In the lab, FePO4 (heterosite, Pnma) shows a formation enthalpy of -299.6 kcal/mol. Calculations on ferric phosphate (space group Pnma) with DFT-r2SCAN yield a formation energy from the elements of -2.08 eV per atom.

With DFT-PBE, we obtain for AsIrTh (space group Pnma) (spin-paired calculation) a formation energy from the elements of -1.06 eV per atom.

With DFT-r2SCAN, we obtain for InS₂Zr (space group P6₃/mmc) a formation energy from the elements of -1.29 eV per atom.

Calculations on MnO₂Sr (space group I4̄2d) with r²SCAN+U yield a formation energy from the elements of -2.42 eV per atom.

With DFT-PBE, we obtain for FeOs₃Zr₂ (space group R3̄m) a formation energy from the elements of -0.37 eV per atom.

With r²SCAN+U+rVV10, we obtain for Ca2MnO2(OH)3 (space group P-1) a formation energy from the elements of -2.15 eV per atom.

With DFT-r2SCAN, we obtain for InLiRhTa (space group F4̄3m) a formation energy from the elements of -0.41 eV per atom.

With r²SCAN0, we obtain for Li2GeO3 (space group C2/m) a formation energy from the elements of -2.16 eV per atom.

Calculations on NaO₄V₂ (space group P2/m) with DFT-r2SCAN yield a formation energy from the elements of -2.51 eV per atom.

Calculations on CdCs₂GeTe₄ (space group I4̄2m) with DFT-r2SCAN yield a formation energy from the elements of -0.76 eV per atom.

Calculations on GaLu₂Ni₃ (space group R3̄m) with DFT-r2SCAN yield a formation energy from the elements of -0.55 eV per atom.

Calculations on Fe2ThUO6 (space group Pmc21) with r²SCAN+U yield a formation energy from the elements of -2.90 eV per atom.

With r²SCAN+rVV10, we obtain for AuBr₆La (space group C2) (spin-paired calculation) a formation energy from the elements of -1.11 eV per atom.

Calculations on MgSbZn (space group Pnma) with DFT-PBE yield a formation energy from the elements of -0.12 eV per atom.

When MgSeO3 (amorphous) is measured, the formation enthalpy is -892.22 kJ/mol, or -1.8494 eV/atom (298 K). Calculations on magnesium selenite (space group Pnma) with DFT-r2SCAN yield a formation energy from the elements of -1.75 eV per atom.

With r²SCAN+rVV10, we obtain for IrSeI (space group Pnma) a formation energy from the elements of -0.19 eV per atom.

With DFT-r2SCAN, we obtain for Be₃Ir₂Lu (space group P6/mmm) a formation energy from the elements of -0.58 eV per atom.

With DFT-r2SCAN, we obtain for PbSbO2Cl (space group Cmcm) a formation energy from the elements of -1.45 eV per atom.

Calculations on Li₂MgSe₄Si (space group I4̄2m) with r²SCAN+rVV10 yield a formation energy from the elements of -1.11 eV per atom.

With DFT-r2SCAN, we obtain for CaInNi₃Zn (space group P6̄2m) a formation energy from the elements of -0.24 eV per atom.

Calculations on lithium thiogallate (space group I4̄2d) with r²SCAN+rVV10 yield a formation energy from the elements of -1.19 eV per atom.

With DFT-r2SCAN, we obtain for BGaRh₂Y (space group Cmcm) a formation energy from the elements of -0.78 eV per atom.

With DFT-PBE, we obtain for Chevrel phase HoMo₆S₈ a formation energy from the elements of -0.92 eV per atom.

With r²SCAN+rVV10, we obtain for Br₂Ca₃S₂ (space group R3̄m) a formation energy from the elements of -2.40 eV per atom.